{"compound": "the product complex of the gas-phase reaction Zr(N(CH3)2)4 + C6H5OH → Zr(OC6H5)(N(CH3)2)3 + HN(CH3)2", "system": "singlet; second reactant: a molecular model of a phenolic hydroxyl; surface modeled: an oxidised carbon mask, or a resist", "method": "ωB97X-D3(BJ)", "H-N internuclear distance for the bond formed in going from reactants to products [Å]": 1.02, "H–N Mayer BO (bond made in the reaction)": 0.94}
{"compound": "saddle point on the gas-phase silylation path Ti(N(CH3)2)4 + SiH2Cl2 → Ti(N(CH3)2)3(SiHCl2) + HN(CH3)2", "system": "singlet path, step 2 of 2", "method": "ωB97X-D3(BJ)", "H-N internuclear distance for the bond formed in going from reactants to products [Å]": 1.02, "H–N Mayer BO (bond made in the reaction)": 0.89}
{"compound": "reactant complex of the gas-phase protolysis Nb((CH3)3CN)(N(CH3)2)3 + H2O2 → Nb((CH3)3CN)(N(CH3)2)2(OOH) + HN(CH3)2", "system": "singlet", "method": "ωB97X-D3(BJ)", "H-N internuclear distance for the bond formed in going from reactants to products [Å]": 1.94, "H–N Mayer BO (bond made in the reaction)": 0.04}
{"compound": "product complex of the gas-phase protolysis Zr(N(CH3)2)4 + N2H4 → Zr(N(CH3)2)3(NH2NH) + HN(CH3)2", "system": "singlet", "method": "ωB97X-D3(BJ)", "H-N internuclear distance for the bond formed in going from reactants to products [Å]": 1.01, "H–N Mayer BO (bond made in the reaction)": 0.94}